Calculated properties

the CuBe₂AlTe₄(100) surface [No. 31] was studied in r²SCAN+rVV10, where its surface energy equals 0.5 J/m².

Within r2SCAN, the (110) surface of Cu4GeSiS6 [Pc] is found to have a surface energy of 0.4 J/m².

Within r2SCAN, the Pd₅Ge₂(310) surface [No. 15] is found to have a surface energy of 1.3 J/m².

the KPtGa₆(101) surface [No. 123] was studied in PBEsol, where its surface energy equals 0.8 J/m².

the K₈Ag₈Mg₈HfSn₇O₃₂(102) surface [No. 1] was studied in r²SCAN+rVV10, where its surface energy equals 0.9 J/m².

Within r2SCAN, the Ti₆InGa₂(110) surface [No. 12] is found to have a surface energy of 1.6 J/m².

Within r²SCAN+rVV10, the LaInSeS₂(100) surface [No. 62] is found to have a surface energy of 0.7 J/m².

Within r2SCAN, the (20-21) surface of Hf7SnO [P3m1] is found to have a surface energy of 1.7 J/m².